DFT results

| Compound | Symmetry | Case | Theory | Remark | IP [eV] |
|---|---|---|---|---|---|
| cubic BAs(110) surface | F-43m, No. 216 | 8.5 Å thick | PBE | - | 5.17 |
| BaS2 | Cmmm | (100) surface, 4.3 Å film | PBEsol+D3 | - | 3.99 |
| Janus PtSSe | - | nanosheet, 2-layer-thick film | LDA | doubtful | 5.91 |
| rhombohedral Ca2NBr(11-20) surface | R-3m, No. 166 | 3.7 Å thick | HSE06@PBE | - | 3.63 |